DFT results

r2SCAN gives the (100) surface plane of orthorhombic MgGa2SiP4 (space group Pmn2_1, No. 31) a surface energy σ of 0.79 J/m².
PBEsol gives Th4TiN5 (space group Immm) a bulk modulus K of 194 GPa.
r²SCAN+rVV10 gives the (0001) surface plane of rhombohedral MoHg7As7P6 (space group R3, No. 146) a surface energy σ of 0.24 J/m².
HSE06 gives monoclinic Al2ZrSn4O13 (space group P2/m, No. 10) a volume per atom of 11.7 Å³/atom.
the study of a defect (r²SCAN, against HSE06's band edges) gives an interstitial Ne atom in tetragonal ordered HfGe0.5Si0.5O4 (space group I-4, No. 82) a ΔE_f of the defect at midgap under optimal growth conditions for its formation of 4.23 eV and a midgap interstitial formation energy E_form relative to the elemental phase of 4.23 eV.
r²SCAN+rVV10 gives the (11-1) surface plane of triclinic MgNiIn4Al4F30 (space group P-1, No. 2) (remark: a learned potential puts a cut that couldn't be used 0.11 J/m² lower) an E_vac − E_CBM (semilocal DFT) of 8.35 eV and a VBM depth below vacuum (semi-local functional) of 10.42 eV.
r2SCAN gives trigonal GaHfSe3 (space group P-3m1, No. 164) a clamped-ion permittivity ε_∞ computed with the r2SCAN functional of 8.53.
HSE06 gives AlO(OH) (space group C2/m) a calculated energy gap of 6.82 eV.